{"formula": "O vacancy with 2 added H atoms near the amorphous Al₂O₃/bixbyite In₂O₃(001) interface", "case": "7.3 Å into the bixbyite In2O3 from interface 1", "xc": "TASK", "remark": "one site in one model; shallow levels aren't counted; the passivant doesn't stay bonded at the defect", "stable charge with the Fermi level at the VBM of bixbyite In2O3 [e]": 4, "stable charge with the Fermi level at the CBM of bixbyite In2O3 [e]": 2}